Compound & Space group & System & Theory & γ_surf [J/m^2] \\
\hline
Li5Al4 intermetallic & P-3m1, trigonal & (01-13) surface plane & r²SCAN & 0.8 \\
(110) As4BeMgSi2 surface & I-4, tetragonal & - & r²SCAN & 0.8 \\